Hg1 Mg5 Se4 Te2 [#156] | r2SCAN | calculated energy gap 1.0 eV